Simulation summary

Task: estimate the PBEsol result for the (010) face of Cd₂SnO₄ (cadmium stannate) (space group Pbam, orthorhombic) (14.9 Å thick film).
Answer: surface energy 0.96 J/m^2

Task: estimate the PW91 result for the (110) face of ordered Hf₀.₅Zr₀.₅N (space group P4/mmm, tetragonal) (6.8 Å thick film) (remark: doubtful: it includes the strain energy of another functional's geometry).
Answer: surface energy 1.35 J/m^2